Within r2SCAN+rVV10, GdBiBr6 in C2 is found to have an effective mass of holes at 2° to the bc-plane normal of 1.4 m₀, a hole effective mass at 2° from the c axis of 2.5 m₀ and a hole mass along the b-axis of 3.1 m₀.

cubic HfNbMoIr in F-43m, cubic was studied in r2SCAN meta-GGA, where its unscreened Drude plasma frequency ħω_p equals 3.40 eV, its position of the lowest plasmon resonance equals 14.48 eV, its absorptance averaged over the solar spectrum in the opaque limit equals 40 %, its daylight transmittance of a 10 nm film equals 12 % and its mean imaginary dielectric constant ε₂ due to interband transitions at wavelengths of 800 to 2500 nm equals 36.

Cs2KCu2Cl6 in C2/m was studied in r2SCAN+U+rVV10, where its N(E<sub>F</sub>) equals 0.55 per eV per atom.

monoclinic Tl<sub>2</sub>LaTbSe<sub>4</sub> in P2/m, monoclinic was studied in r2SCAN+rVV10, where its conduction-band effective mass at 2° from the a axis equals 0.48 m₀, its electron m* (∥ b) equals 0.88 m₀ and its conduction-band effective mass at 2° from the normal to the (001) plane equals 3.9 m₀.